DFT results

compound	system	method	remark	result
H/Si(110)	reaction AsH3(g) + H* → AsH2* + H2(g) (exchange with a surface group; the two bonds swap partners) at a surface Si atom, 1.25 nm² cell	RPBE//r²SCAN+rVV10	not checked against measurements	E_ads before reaction (negative = bound) 0.08 eV; net reaction energy including product desorption, from separated reactants to separated products -0.03 eV; energy of reaction from isolated reactants to adsorbed products, before any product desorbs -0.01 eV; product desorption energy -0.02 eV
α-cristobalite SiO2(101) with 4.9 ≡Si-OH per nm² (one OH per surface Si bearing it)	etch step (*O)3Si(OH) + HF(g) → (*O)2SiF(OH) + *OH (HF breaking the Si-O back bond, with a neighbouring group of the surface as the proton's relay), 1.63 nm² cell	r²SCAN+rVV10	not checked against measurements	E_ads before reaction (negative = bound) -0.72 eV; reaction energy ΔE_r from the isolated reactants to the product 0.16 eV; E_rxn at the lowest-energy site found, separated reactants → product -0.47 eV